Calculated properties

Task: estimate the r2SCAN shifted to the HSE06 gap result for triclinic RaPuO₄(OH)·H₂O [P1̄].
Answer: photon energy at which the direct absorption coefficient reaches 1 μm⁻¹ 3.83 eV, theoretical energy difference ΔE (absorption onset minus band gap) 0.19 eV, photon energy at which the direct absorption coefficient reaches 10 μm⁻¹ 4.09 eV, direct optical absorption coefficient α at λ = 589 nm 0.00 per μm and η_max of an ideal 0.5 μm thick solar cell (direct transitions only) 0.3 %

Q: What does r2SCAN+U shifted to the HSE06 gap give for triclinic strontium vanadium fluoride SrVF₆ [P1̄]?
A: The photon energy at which the direct absorption coefficient reaches 1 μm⁻¹ is 3.46 eV, the theoretical energy difference ΔE (absorption onset minus band gap) is 0.16 eV, the photon energy at which the direct absorption coefficient reaches 10 μm⁻¹ is 6.08 eV, the direct optical absorption coefficient α at λ = 589 nm is 0.00 per μm and the η_max of an ideal 0.5 μm thick solar cell (direct transitions only) is 0.7 %.

Task: estimate the r2SCAN shifted to the HSE06 gap+SOC result for monoclinic lithium thallium strontium chloride LiTlSrCl₄ [P2₁/m].
Answer: photon energy at which the direct absorption coefficient reaches 1 μm⁻¹ 5.29 eV, theoretical energy difference ΔE (absorption onset minus band gap) 0.21 eV, photon energy at which the direct absorption coefficient reaches 10 μm⁻¹ 5.34 eV, direct optical absorption coefficient α at λ = 589 nm 0.00 per μm and η_max of an ideal 0.5 μm thick solar cell (direct transitions only) 0.0 %

Q: What does r2SCAN+rVV10 shifted to the HSE06 gap give for Cs2AgI3 [Pnma]?
A: The photon energy at which the direct absorption coefficient reaches 1 μm⁻¹ is 3.90 eV, the theoretical energy difference ΔE (absorption onset minus band gap) is 0.07 eV, the photon energy at which the direct absorption coefficient reaches 10 μm⁻¹ is 4.46 eV, the direct optical absorption coefficient α at λ = 589 nm is 0.00 per μm and the η_max of an ideal 0.5 μm thick solar cell (direct transitions only) is 0.1 %.